DFT results

Q: What does LAK with a full core hole on r²SCAN geometries give for an O atom (of a hydroxyl; neighbours Zn at 2.04 Å (which has 5 O), Ga at 2.17 Å (6 O), In at 2.32 Å (6 O); H at 0.986 Å; 0.99 Å from the defect) at interstitial H (charge +1; as a hydroxyl; nearest metals Zn at 2.2 Å, In at 2.6 Å, Ga at 2.7 Å, In at 2.8 Å and Ga at 2.9 Å) in amorphous InGaZnO4 (1 eV broadening, energy scale calibrated to ZnO's measured peak) (remark: such values missed their lab check; a learned potential made the glass)?
A: The O K-edge onset energy (σ = 0.25 Mb) is 533.72 eV, the absorption-weighted mean photon energy ⟨E⟩ at the O K edge from 528 to 548 eV is 539.17 eV, the O K-edge XAS peak position (1st of 2 peaks) is 536.9 eV and the energy of the 2nd of 2 maxima in the oxygen K-edge X-ray absorption spectrum is 539.9 eV.

Task: estimate the LAK with a full core hole on r²SCAN geometries result for an O atom (neighbours Ga at 1.90 Å (which has 4 O), Ga at 2.04 Å (5 O), Zn at 2.05 Å (4 O); 2.38 Å from the defect) at an O vacancy (charge +2; the missing O was bonded to 2 In, 1 Ga and 1 Zn; nearest metals In at 2.1 Å, Ga at 2.2 Å, Zn at 2.5 Å, Zn at 3.6 Å and In at 3.6 Å) in amorphous indium gallium zinc oxide with an atomic ratio of In:Ga:Zn = 1:3:2 (smeared by 1 eV, energy axis anchored to the peak position measured for ZnO) (remark: such values missed their lab check; a learned potential made the glass).
Answer: O K-edge onset energy (σ = 0.25 Mb) 531.71 eV, absorption-weighted mean photon energy ⟨E⟩ at the O K edge from 528 to 548 eV 538.13 eV, O K-edge XAS peak position (1st of 3 peaks) 533.7 eV, energy of the 2nd of 3 maxima in the oxygen K-edge X-ray absorption spectrum 536.2 eV and E_peak (O K-edge absorption, peak 3 of 3) 544.4 eV

Task: estimate the LAK with a full core hole on r²SCAN geometries result for an O atom (neighbours Ga at 1.87 Å (which has 4 O), Ga at 1.97 Å (5 O), Zn at 2.00 Å (4 O), In at 2.63 Å (6 O)) in amorphous In-Ga-Zn oxide (In:Ga:Zn = 3:1:2) (defect-free, quenched sample 4, 1 eV broadening, energy scale calibrated to ZnO's measured peak) (remark: such values missed their lab check; a learned potential made the glass).
Answer: O K-edge onset energy (σ = 0.25 Mb) 532.50 eV, absorption-weighted mean photon energy ⟨E⟩ at the O K edge from 528 to 548 eV 538.79 eV, O K-edge XAS peak position (1st of 2 peaks) 534.6 eV and energy of the 2nd of 2 maxima in the oxygen K-edge X-ray absorption spectrum 538.2 eV